- SbGaS2Te in Imm2, orthorhombic, external pressure of 4 GPa: DFT-PBEsol volume 25 A^3/atom
- Cs2NiF6 in Fm-3m, cubic: DFT-PBEsol volume 19 A^3/atom
- CoNi3Cu2Sn2 in Pm, monoclinic, +2.4% (010) biaxial strain, out-of-plane dimension fixed: DFT-PBEsol net magnetization 0.1 Bohr magnetons per atom
- NiSnBi2O8 in C2/m, monoclinic: DFT (LDA) (remark: doubtful: it includes the strain energy of another functional's geometry) ΔE_f -1.2 eV atom⁻¹